BEEF-vdW predicts that orthorhombic PtSbSe(010) surface (space group Pmn2₁) (5.2 Å thick film) has a work function φ of 4.31 eV.
vdW-DF3-opt1 gives Cd6S5O (space group R3) (remark: doubtful: it includes the strain energy of another functional's geometry) a mixing enthalpy with respect to P63mc CdO and P63mc CdS of 21.32 meV atom⁻¹.
PBEsol predicts that trigonal Ni₃AuInBi(112̄0) surface (space group P3m1) (4.4 Å thick film) has a work function φ of 4.40 eV.
GAM predicts that Hf2Zr2P3O (space group Cmmm) has an electronic DOS in a window of about ±0.4 eV centered on the Fermi energy of 0.531 states/eV per atom.
Stillinger-Weber (force field) gives Hg2Zn3Te5 (space group Cm) a bulk modulus of 48 GPa.
PET-MAD-S 1.6 (machine-learned potential) predicts that tetragonal ScZr₄N₄(001) surface (space group I4/m) (4.5 Å thick film) has a surface formation energy of 1.79 J/m2.
r2SCAN+rVV10 predicts that Bi substituting for Te in Na3TeH (space group Pm-3m) (1 in 8) has a total spin magnetic moment of the cell of 1 μ_B and a largest local spin magnetic moment μ_spin of 0.490 μ_B.
TASK gives GaAl2Te3 (space group C2/m) a harmonic mean of the directional hole effective masses of 0.550 m₀.
LDA gives AgCuAl2Se4 (space group I-42m) (remark: doubtful: it includes the strain energy of another functional's geometry) an E_form of -0.56 eV/atom.
r²SCAN gives a thin (001)-oriented layer of ScHfNi (≈8-Å-thick layer with the outermost Sc substituted by Si, indices in the ordered crystal's lattice basis) a work function φ of 3.92 eV.
PBEsol predicts that neutral V_{N} (site 7 of 7) in monoclinic Ga₄Al₄N₇P (space group Cm) (32-atom cell, chemical potentials of the pure elements) has a defect formation energy of 4.94 eV.
HSE06 gives monoclinic RbKIn₂Sb₂H₂ (space group Pm) a volume per atom of 30.2 A^3/atom.